DFT results

Calculations on rhombohedral barium titanate with revPBE (remark: doubtful: it includes the strain energy of another functional's geometry) yield an energy relative to the P4mm structure of -2.47 meV/atom. Calculations on cubic calcium titanate with rigid-ion Morse (force field) yield an energy relative to the P4mm structure of 0.00 meV/atom. Calculations on ZnBi2TiO6 (Amm2, no. 38) with SevenNet-0 (machine-learned potential) yield an energy relative to the P4mm structure of -5.72 meV/atom. With PBE, we obtain for potassium niobate (Amm2, no. 38) an energy relative to the P4mm structure of -2.00 meV/atom.